the (110) Rh2TeO6 surface (space group #58) was studied in r2SCAN+U, where its ionization potential equals 6.44 eV.

ZrNi3Zn9 (space group #12) was studied in r²SCAN, where its formation energy per atom equals -0.26 eV/atom.

the (100) Cu2SiS3 surface (space group #36) was studied in r2SCAN+rVV10, where its surface energy γ equals 0.42 J/m².

MgFe2Mo2O8Cl2 (space group #12) was studied in r2SCAN+U, where its shear modulus μ equals 20 GPa and its Young's modulus of elasticity equals 53 GPa.

CdBeSe2 (space group Pna21) was studied in r²SCAN, where its r2SCAN phonon thermal conductivity in the a direction at room temperature from Boltzmann transport theory equals 6.08 W m⁻¹ K⁻¹, its lattice contribution to the thermal conductivity along b at room temperature (Boltzmann transport, r2SCAN meta-GGA) equals 7.13 W m⁻¹ K⁻¹, its r2SCAN BTE lattice thermal conductivity along c at room temperature equals 6.73 W m⁻¹ K⁻¹, its phonon mean free path at 50% cumulative lattice thermal conductivity at room temperature (BTE, r2SCAN) equals 258.0 nm, its isotopically pure average lattice thermal conductivity at room temperature (r2SCAN, BTE) equals 6.79 W m⁻¹ K⁻¹ and its four-phonon contribution to the total scattering rate of heat-carrying phonons at room temperature (BTE, r2SCAN) equals 9.8 %.

the (0001) Sb2TeI surface (space group #166) was studied in r2SCAN+rVV10, where its ionization potential equals 4.31 eV.

bixbyite In2O3 was studied in r²SCAN, where its crystallographic density Dx equals 7.04 g/cm3, its formation energy with respect to competing phases equals -519 meV atom⁻¹ and its cohesive energy Ec equals 4.51 eV/atom. Experiment gives In2O3 (Ia-3) a density of 7.18 g/cm³ (cubic, 298 K) and a cohesive energy of 4.49 eV per atom.

BeAl2Te4 (space group #82) was studied in r²SCAN, where its lattice thermal conductivity along the most conductive direction at room temperature (BTE, r2SCAN) equals 9.93 W m⁻¹ K⁻¹.

Within r2SCAN+rVV10, stannite-type CuZn2InS4 is found to have a calculated Kane energy at the minimum direct band gap of 3.46 eV.

Within r²SCAN, Ni2ZnAl (space group #225) is found to have an RMS Fermi velocity vF,rms of 6.78 10⁵ m/s, a plasma frequency along the a axis of 7.16 eV, a b-axis plasma frequency of 7.16 eV and a c-axis plasma energy ħω_p of 7.16 eV.

Within r²SCAN, Sm2PdP2 (space group #194) is found to have a crystallographic density Dx of 7.19 g/cm3, a formation energy with respect to competing phases of 0 meV atom⁻¹ and a density of states at the Fermi level of 0.32 per eV per atom.

SmRuGe (space group P4/nmm) was studied in r²SCAN, where its formation energy per atom equals -0.75 eV/atom.

Ti2Ge (space group #189) was studied in r2SCAN, intrinsic part, bands filled at 300 K, where its collinear spin Hall conductivity from r2SCAN with spins parallel to the spin current equals 1 ħ/e S/cm and its spin Hall conductivity (r2SCAN) equals -31 ħ/e S/cm.

Within BSE on r2SCAN, In7GeIrO8 (space group F-43m) is found to have an O K-edge linear dichroism of 0.00 Mb and an E_CBM − E_peak for the first O K-edge XANES peak (BSE) of -2.2 eV.

Within r2SCANh, TlGaO2 (space group Ima2) is found to have a calculated minimum direct energy gap of 3.48 eV, a calculated SOC-corrected band gap of 3.14 eV, a crystallographic density Dx of 8.13 g/cm3 and a formation energy with respect to competing phases of -16 meV atom⁻¹.

Ti3VMo (space group R3m) was studied in r²SCAN, where its maximum atomic magnetic moment μ_max equals 1.56 μB, its magnetization equals 0.00 T, its abs((N_↑ − N_↓)/(N_↑ + N_↓)) at EF equals 0.00 % and its energy of the lowest non-ferromagnetic order relative to the ferromagnetic state equals -5 meV per magnetic atom.